DFT results

RPBE//rev-vdW-DF2 predicts that CH3CCH3 adsorbed on Al/Cu-terminated η2-CuAl(001) (axes b < c < a) (remark: the same calculation in rev-vdW-DF2 missed its lab check) has a formation energy (against CH4(g) and H2(g)) of 2.98 eV.

RPBE//rev-vdW-DF2 predicts that the dissociation of adsorbed SiHCl3 into adsorbed SiHCl2 and adsorbed Cl on the Si-terminated (10-12) surface of TaSi2 precovered with 7.9 Cl per nm² (surface cell area 1.53 nm²) (remark: the layer has a lower arrangement that the search missed; the surface itself rearranges; counts from the reactant's rearranged layer; the top may be too high, as its layer is in a higher form than the reactant's; may include a further rebuilding of the surface; it binds differently on the clean surface) has an energy of the transition state less that on the clean surface, both relative to the gas of 2.26 eV.

LAK on r²SCAN geometries predicts that an In atom (neighbours O at 2.13, 2.15, 2.17 and 2.32 Å; H at 2.22 Å; nearest metal Zn at 2.79 Å; 2.15 Å from the defect) with the most spin in its sphere at an O vacancy holding one H (charge 0; as H on metal; the missing O was bonded to 2 In and 1 Zn; nearest metals Zn at 2.0 Å, In at 2.1 Å, In at 2.6 Å, Zn at 2.8 Å and Zn at 3.0 Å) in amorphous oxide of In and Zn in the atomic ratio 1:5 (remark: a learned potential made the glass; it may ionize in a larger cell; this form is never the stable one in HSE06) has a net s spin on the atom (in its PAW sphere) of 0.084 electrons, a net p spin on the atom (in its PAW sphere) of 0.070 electrons and a net d spin on the atom (in its PAW sphere) of 0.006 electrons.

r2SCAN meta-GGA gives an iridium-on-silicon substitution in Ni3Si [Pm-3m] (Δμi ≤ 0 and vacancy E_f ≥ 0 as the only bounds on the rich limits, no limits from other compounds) (remark: not checked against measurements) a solution energy (Ni-rich, Ir from bulk Ir) of 1.26 eV and a solution energy (Si-rich, Ir from bulk Ir) of 3.00 eV.